Calculated properties

HSE06 ΔSCF on r2SCAN+rVV10 geometries run on OH-terminated α-cristobalite SiO2(101) bearing 4.9 single Si–OH groups per square nanometer, C atom (in C4H12NSi; bonded to N and 3 C) of the adsorbed product of the step O-H* + SiH2(NHtBu)2 → O-SiH2(NHtBu)* + tBuNH2, coverage = 0.61/nm2 (remark: its lab check passed, but had no case like this; the product may have lower forms) finished: C 1s XPS binding energy referred to the vacuum level of the surface before adsorption and calibrated to a single measured peak = 291.75 eV
r2SCAN run on InGaZnO4 (amorphous, quench rate = 270 K/ps), O atom (bonded to 1 In and 2 Ga; 2.28 Å from the defect) at interstitial H (charge -1; as H on metal; nearest metals Ga at 1.7 Å, Ga at 1.8 Å, Ga at 2.5 Å, In at 2.8 Å and Ga at 3.2 Å) (remark: such values missed their lab check; a learned potential made the glass; usually not the lowest form at this charge; includes a lasting rearrangement of the glass) finished: C_Q (e²qQ/h) of ¹⁷O = 5.38 MHz, EFG asymmetry parameter η = 0.25